- RuIn3 (P42/mnm): HSE06 theoretical band gap 0.54 eV
- TlFe2Cl6 (C2/c), (100) surface: r2SCAN surface energy 0.10 J/m²
- YMoN2 (Pnma): HSE06 theoretical band gap 0.00 eV
- Y2GaN3 (C2/c): r2SCAN lattice thermal conductivity along a at 300 K by the Boltzmann equation in r2SCAN 2.24 W/(m K), lattice thermal conductivity along b at 300 K by the Boltzmann equation in r2SCAN 3.10 W/(m K), lattice thermal conductivity along c at 300 K by the Boltzmann equation in r2SCAN 2.79 W/(m K), free path beyond which half of the heat is carried at 300 K by the Boltzmann equation in r2SCAN 18.5 nm, mean lattice thermal conductivity with one isotope of each element at 300 K by the Boltzmann equation in r2SCAN 2.72 W/(m K), share of the heat-carrying phonons' scattering that is by four-phonon collisions at 300 K by the Boltzmann equation in r2SCAN 10.0 %
- hollandite KTi4O8: r2SCAN (remark: the magnetic order is undecided) magnetic moment 0.08 μB per atom
- perovskite LaWN3: HSE06 least vertical distance from the electrons' band to the next, near its edge, in HSE06, up to 5 eV 0.08 eV
- Sb3Te2 (P-3m1), (0001) surface: r2SCAN work function 4.34 eV
- zircon-type LuVO4 (I41/amd): r2SCAN formation energy -3.25 eV per atom
- GeIrS (P21/c): r2SCAN electron-phonon coupling λ with 0.05 holes per atom in r2SCAN 0.504, logarithmic mean energy of the phonons that couple with 0.05 holes per atom in r2SCAN 21.3 meV, superconducting temperature by anisotropic theory with 0.05 holes per atom in r2SCAN 2.9 K, superconducting temperature with 0.05 holes per atom in r2SCAN 2.8 K
- ZnNi9O10 (P-1): Boltzmann equation in the hybrid HSE06 (remark: without scattering by spins) ratio of the best direction's lattice thermal conductivity to the worst's at 300 K by the Boltzmann equation in HSE06 1.14, lattice thermal conductivity in its worst direction at 300 K by the Boltzmann equation in HSE06 18.70 W/(m K), mean lattice thermal conductivity in HSE06 at 300 K 20.1 W/(m K)
- zinc-blende InAs (F-43m), temperature: 600: r²SCAN+rVV10 lattice thermal conductivity in its best direction at 600 K by the Boltzmann equation in r2SCAN 10.71 W/(m K), mean lattice thermal conductivity with one isotope of each element at 600 K by the Boltzmann equation in r2SCAN 10.72 W/(m K), share of the heat-carrying phonons' scattering that is by four-phonon collisions at 600 K by the Boltzmann equation in r2SCAN 34.9 %, free path beyond which half of the heat is carried at 600 K by the Boltzmann equation in r2SCAN 182.0 nm, lattice thermal conductivity along a at 600 K by the Boltzmann equation in r2SCAN 10.71 W/(m K), lattice thermal conductivity along b at 600 K by the Boltzmann equation in r2SCAN 10.71 W/(m K)
- GdRuO4 (C2/c): r2SCAN formation energy -2.20 eV per atom
- NaCd4O5 (Immm): r²SCAN+rVV10, for the best-conducting or the mean polarisation energy of the lowest plasmon for the best-conducting or the mean polarisation 1.65 eV
- CuHg2AlS4 (I-4): B3LYP volume 23.1 Å³ per atom
- CaMnTe2 (R-3m): r2SCAN bulk modulus 47 GPa
- NbCuSi (Pnma): r2SCAN bulk modulus 194 GPa
- GaSbSe3 (Pnma): HSE06+D3 theoretical band gap 1.43 eV
- MgBe2Te3 (Cc): AMSET without the carriers' screening of phonons (r²SCAN's bands fitted to HSE06's, with spin-orbit coupling) mobility of electrons at 900 K by AMSET 34 cm²/(V s), peak power factor with electrons at 900 K by AMSET 17.8 μW/(cm K²), Seebeck coefficient with 10¹⁹ electrons per cm³ at 900 K by AMSET -373 μV/K, peak figure of merit with electrons at 900 K for an assumed lattice 0.81, mobility of electrons at 900 K by AMSET along the second-best axis 36 cm²/(V s), rate at which polar phonons scatter electrons in the pure crystal at 900 K 110.8 per ps
- Pb3ZnNb2O9 (Cm): G0W0 from r²SCAN (with r²SCAN's spin-orbit coupling added) theoretical least direct gap by G0W0 with spin-orbit coupling 3.98 eV, theoretical excess of the least direct gap over the band gap by G0W0 with spin-orbit coupling 0.23 eV
- Sc4RhIn (F-43m), wavelength: 633, thickness: 10: PBEsol yellowness b* 6, chroma C* 6, share of sunlight that a flat surface absorbs 43 %, transmittance of daylight through a film 10 nm thick 24 %, width of the hyperbolic range of photon energy 0.00 eV, contrast of the reflectance between polarisations at 633 nm 0 points
- Mg2CdZn2Se5 (Imm2): strained cells' stresses (r²SCAN) longitudinal modulus, as AMSET was given it 83 GPa
- 2H-LiTaS2 (P63/mmc): HSE06 theoretical band gap 1.15 eV
- Mo2BC (Cmcm): r2SCAN phonon-limited resistivity at 300 K along the best direction in r2SCAN, with any correction for spin-orbit coupling 35.44 μΩ cm
- ZrTa3C4 (Cmmm), pair: Ta Zr: PET-MAD, in a cluster expansion on structures that the potential relaxed and DFT didn't share of antisites at 1000 K by a learned potential's cluster expansion 75 %, ordering energy by a learned potential's cluster expansion -2 meV per atom
- HfSb2 (P4/nmm), (111) surface: r²SCAN+rVV10 surface energy 0.78 J/m²
- Mg2AlAsN4 (Pmn21): r2SCAN shear modulus 87 GPa, Young's modulus 220 GPa
- MoZn6 (C2/m): r2SCAN shear modulus 46 GPa, Young's modulus 121 GPa
- Nb2B3 (Cmcm), (101) surface: r2SCAN work function 4.22 eV
- CuCdAlS3 (Cm): PBEsol, with HSE06's band energies momentum relaxation time of electrons 59 fs, size of the Seebeck coefficient with 10¹⁸ electrons per cm³, by that model 260 μV/K, electrons' density-of-states mass on HSE06's bands 0.22 mₑ, weighted electron mobility, the mobility times the density-of-states mass to the power 3/2 46 cm²/(V s)
- La5IrS4 (I4/m): r2SCAN bulk modulus 73 GPa
- TlYP2Se6 (P21): HSE06 theoretical least direct gap 2.34 eV
- Li2In5 (C2/m), (112) surface: r2SCAN surface energy 0.38 J/m²